DFT results

crystal & case & theory & remark & isotropic ²⁹Si hyperfine coupling a [MHz] & axial ²⁹Si hyperfine coupling b (A∥ = a + 2b) [MHz] \\
\hline
beta-N4Si3 & interstitial Rh atom, charge +2, spin 1/2, about Ci symmetry, nucleus: Si with 4 N at 1.72 to 1.76 Å, 3.5 Å from the atom with the most spin, mean of 2 alike & HSE06 hybrid DFT & the isotropic part lacks core polarization & 3.54 & -0.34 \\